Computed values

r2SCAN gives ZnGaNO [Pca2₁, orthorhombic] ([100] axis strained uniaxially by +3%) a hole eff. mass (directional harmonic avg.) of 0.467 m0, an energy relative to the unstrained structure of 7.018 meV/atom and a σ (uniaxial, tension positive) of 6.503 GPa.
optB88-vdW gives O1-nickel(IV) oxide (remark: doubtful: it relaxed to a cell whose proportions differ from the given one's by over 8%) a hole eff. mass (directional harmonic avg.) of 3.340 m0.
PBEsol gives Zn2CdBe4STe6 [Cm] (remark: doubtful) a hole eff. mass (directional harmonic avg.) of 0.316 m0.
N12 predicts that C₂N₂Se₄ [P2₁/c, monoclinic] has a hole eff. mass (directional harmonic avg.) of 1.477 m0.
SG4 predicts that In2SnGeO7 [Cm] has a hole eff. mass (directional harmonic avg.) of 2.099 m0.
TM predicts that A-type Y2O3 [P-3m1] (-1.2% uniaxial strain along [1-100]) has a hole eff. mass (directional harmonic avg.) of 0.905 m0.
PBEsol gives CdZn₃S₃Se [Amm2, orthorhombic] a hole eff. mass (directional harmonic avg.) of 0.324 m0.
TASK predicts that Ag2HgSnS2Te2 [C2] has a hole eff. mass (directional harmonic avg.) of 0.229 m0.
LDA+U predicts that H₄CuO₂Cl₂ [Pmna, orthorhombic] (under 5 GPa) has a hole eff. mass (directional harmonic avg.) of 0.932 m0 and a maximum spin magnetic moment on a single atom of 0.627 Bohr magnetons.
TM predicts that Tl₂SeCl₄Br₂ [I4/mmm, tetragonal] ((001) plane strained biaxially by -3%) (remark: doubtful) has a hole eff. mass (directional harmonic avg.) of 1.587 m0.
HSE06+D3 gives bromoform (CHBr3) [P63] (at 8 GPa) (remark: doubtful) a hole eff. mass (directional harmonic avg.) of 0.754 m0.
PBEsol gives BaSrHf₂O₆ [R3m, rhombohedral] (constrained to the BaSrTi₂O₆ lattice) a hole eff. mass (directional harmonic avg.) of 0.548 m0.